We ran transition-state theory on optB88-vdW//r2SCAN+rVV10 on GeCl4 adsorbed on a-HfO2 with an OH site density of 6.7 sites/nm² (1.19 nm² cell) (remark: not checked against measurements; one patch of a glass that a learned potential made) and found that its E_a(molecular desorption, 250 °C) in the Arrhenius rate law is 1.06 eV, its common logarithm of k_des in s⁻¹ for the molecularly adsorbed species leaving intact at 150 °C is 5.2, its common logarithm of k_des in s⁻¹ for the molecularly adsorbed species leaving intact at 250 °C is 7.6, its common logarithm of k_des in s⁻¹ for the molecularly adsorbed species leaving intact at 350 °C is 9.2 and its common logarithm of k_des in s⁻¹ for the molecularly adsorbed species leaving intact at 450 °C is 10.4. When bis(acetylacetonato)dioxomolybdenum adsorbed on a full inhibitor layer of bis(dimethylamino)dimethylsilane (bound by SiMe2(NMe2)2 → SiC4H12N* + C2H6N*; 1.3 per nm²), less one molecule per cell, on bare W(110) (1.48 nm² cell) is calculated with transition-state theory on rev-vdW-DF2//r2SCAN+rVV10 (remark: not checked against measurements; with estimated vibrations), the E_a(molecular desorption, 250 °C) in the Arrhenius rate law is 5.42 eV, the common logarithm of k_des in s⁻¹ for the molecularly adsorbed species leaving intact at 150 °C is -41.7, the common logarithm of k_des in s⁻¹ for the molecularly adsorbed species leaving intact at 250 °C is -29.4 and the common logarithm of k_des in s⁻¹ for the molecularly adsorbed species leaving intact at 350 °C is -21.0.